r2SCAN+rVV10 gives the (116) MgCd2Te3 surface (I-4m2, #119) an ionisation energy of 5.71 eV. r2SCAN+rVV10 gives the (0001) surface of CaSb2Te4 (R-3m) an ionisation energy of 5.32 eV. r2SCAN+D4 predicts that the (100) surface of VSCl (C2/m) has an ionisation energy of 5.79 eV. DFT (r2SCAN) gives the (001) surface of Rb2Zn3S4 (Ibam) an ionisation energy of 2.76 eV. DFT (r2SCAN) predicts that the (001) surface of MgAgSb (I-4c2) has an ionisation energy of 4.41 eV. r2SCAN+U+rVV10 gives the (100) rock-salt MgO surface an ionisation energy of 5.46 eV. Experiment gives the (100) surface of MgO (Fm-3m) an ionisation energy of 6.7 eV (rock-salt, (100) face). DFT (r2SCAN) predicts that the (111) La2ZnFeO6 surface (C2/m, #12) has an ionisation energy of 5.49 eV. r2SCAN+U+rVV10 gives the (11-1) NiWO4 surface (P2_1/c, #14) an ionisation energy of 7.53 eV. DFT (r2SCAN) gives the (001) Ba2Zn(PO4)2 surface (C2/m, #12) an ionisation energy of 5.90 eV. DFT (r2SCAN) predicts that the (10-2) CaLaGa3OS6 surface (P2_1, #4) has an ionisation energy of 5.33 eV. DFT (r2SCAN) predicts that the (131) Mg5CdO6 surface (C2/m, #12) has an ionisation energy of 5.10 eV. DFT (r2SCAN) gives the (301) BiMg2VO6 surface (Pnma, #62) an ionisation energy of 5.71 eV. DFT (r2SCAN) gives the (100) ZrSnO4 surface (Cmmm, #65) an ionisation energy of 7.68 eV. DFT (r2SCAN) gives the (010) Tb(SO3)F surface (P2_1/m, #11) (remark: 4f levels left out) an ionisation energy of 6.36 eV. DFT (r2SCAN) gives the (0001) Sc18Mo2TeO36 surface (P-3, #147) an ionisation energy of 6.94 eV. DFT (r2SCAN) gives the (10-14) dolomite-type BaTi(BO3)2 surface (R-3, #148) an ionisation energy of 6.17 eV.